{"compound": "Hf5Fe4Pd", "space_group": "P4/mmm, tetragonal", "system": "(101) facet, 9.1-Å-thick slab", "method": "r2SCAN", "remark": "doubtful", "density of states within about 0.2 eV of the Fermi energy [states/eV per atom]": 0.673, "spin polarization near the Fermi level [%]": -33.32, "highest spin moment of any atom [μB]": 2.012}